[HSE06 on r2SCAN geometries] a-InGaZnO4 (low density, 4.75 g/cc), O atom (bonded to 3 In and 1 Ga at 2.03 to 2.31 Å), defect-free, melt-quenched sample 7 (remark: such values missed their lab check; a learned potential made the glass): ¹⁷O QCC (C_Q) = -3.51 MHz